Computed values

| crystal | symmetry | system | method | calculated smallest direct gap [eV] |
|---|---|---|---|---|
| β-acetonitrile (ethanenitrile) | No. 36 | - | DD-PBE0 | 10.98 |
| In₂Sb₄O₈BrCl | No. 139 | - | rSCAN | 2.072 |
| C₅₂H₄₆O₄ | No. 2 | P = 2 GPa | DFT (LDA) | 1.837 |
| copper(I) dicyanamide | No. 63 | - | HSE06+D3(BJ) | 3.655 |
| Ti₂P₂O₉ | No. 14 | -0.8% uniaxial strain parallel to [010] | DFT-HSE06 | 4.835 |
| Rb2PbHfSe4 | P2/m | - | SCAN+rVV10 | 0.908 |
| NaCs₃Se₄ | No. 71 | lattice parameters set to Cs₃NaTe₄ values | DFT-HSE06 | 1.826 |
| MgHg2Cd2Te5 | R3m | - | DFT-HSE06 | 0.856 |